First-principles data

According to PBEsol+D3(BJ), Sb substituting for Mg in MgCdSSe (P3m1) (1 in 9) (remark: doubtful: the moment doesn't fit the electron count, so bands are partly filled on this k-mesh) has a total magnetic moment per cell of 0.750 Bohr magnetons and a maximum site-projected spin moment of 0.370 Bohr magnetons.
According to PW91, N substituting for O in KSrCO3F (P-6m2) (1 in 18) has a total magnetic moment per cell of 1 Bohr magnetons and a maximum site-projected spin moment of 0.765 Bohr magnetons.
At the GGA-PBE level, a neutral indium-site vacancy (V_{In}) in InAlO₃ (R3m) (35-atom cell) shows a total magnetic moment per cell of 3 Bohr magnetons and a maximum site-projected spin moment of 0.334 Bohr magnetons.
According to GGA-PBE, gallium at the silicon position (Ga_{Si}) in ZnCdGeSiO₆ (R3) (1 in 4) has a total magnetic moment per cell of 0.999 Bohr magnetons and a maximum site-projected spin moment of 0.076 Bohr magnetons.